* Tl2Sn2S5 (space group C2/c): r2SCAN+rVV10 shifted to the HSE06 gap computed absorption onset relative to the band gap 0.33 eV, photon energy hν at the 10 per micron onset of direct absorption 2.85 eV, linear absorption coefficient (direct transitions, 589 nm) 0.00 per μm, theoretical maximum power conversion efficiency of a 0.5 μm thick solar cell from direct absorption 13.2 %
* NaLiAc₂Te₄ (space group P2/m, no. 10): r2SCAN+rVV10 shifted to the HSE06 gap computed absorption onset relative to the band gap 0.69 eV, photon energy hν at the 10 per micron onset of direct absorption 2.85 eV, linear absorption coefficient (direct transitions, 589 nm) 0.00 per μm, theoretical maximum power conversion efficiency of a 0.5 μm thick solar cell from direct absorption 6.0 %